[r2SCAN+rVV10] Ag₂HfBr₆ in R3̄: mean Bader charge (Ag) = 0.54 e, mean Bader charge (Hf) = 2.31 e, mean Bader charge (Br) = -0.57 e
[r2SCAN+rVV10] BaSr₂Ni in Cmcm: mean Bader charge (Ba) = 0.61 e, mean Bader charge (Sr) = 0.72 e, mean Bader charge (Ni) = -2.06 e
[DFT-r2SCAN] BiIn₂SbO₈ in Cmmm: mean Bader charge (Bi) = 2.64 e, mean Bader charge (In) = 2.05 e, mean Bader charge (Sb) = 3.07 e, mean Bader charge (O) = -1.23 e
[r2SCAN+rVV10] C9H18N2O3S in P-1: mean Bader charge (C) = 0.25 e, mean Bader charge (H) = 0.07 e, mean Bader charge (O) = -1.43 e, mean Bader charge (N) = -1.34 e, mean Bader charge (S) = 3.39 e